Calculated properties

According to DFT (r2SCAN), Ca2HfZrS6 (space group R3) has a calculated widest gap near the Fermi level of 1.948 eV and a calculated gap between filled and empty levels of 1.948 eV.
According to hybrid DFT (HSE06), a neutral zirconium self-interstitial in tetragonal TiZrPb2O6 (space group #107) (30-atom simulation cell) has a calculated widest gap near the Fermi level of 1.116 eV and a calculated gap between filled and empty levels of 1.116 eV.
According to MS2, monoclinic AlB7N8 (space group #8) has a calculated widest gap near the Fermi level of 4.035 eV and a calculated gap between filled and empty levels of 4.035 eV.
At the HSE03 level, a neutral Ba-on-Sr antisite (site 2 of 2) in Ba2Sr2MoRuO8 (space group Amm2) (28-atom cell) shows a calculated widest gap near the Fermi level of 0.592 eV and a calculated gap between filled and empty levels of 0.592 eV.
According to SCAN, orthorhombic CdCaSSe (space group #25) has a calculated widest gap near the Fermi level of 2.064 eV and a calculated gap between filled and empty levels of 2.064 eV.
At the DFT (LDA) level, orthorhombic AlLaO3 (space group #74) shows a calculated widest gap near the Fermi level of 3.497 eV and a calculated gap between filled and empty levels of 3.497 eV. When AlLaO3 (amorphous) is measured, the band gap is 5.6 eV.
At the HSE06@PBE level, cubic AlN (space group #216) shows a calculated widest gap near the Fermi level of 4.593 eV and a calculated gap between filled and empty levels of 4.593 eV. As measured, it has a band gap of 5.34 eV (zinc blende, indirect).
According to DFT (PBEsol), a neutral thallium vacancy in orthorhombic TlAgTe (space group #62) (24-atom simulation cell) has a calculated widest gap near the Fermi level of 0.579 eV and a calculated gap between filled and empty levels of 0.000 eV.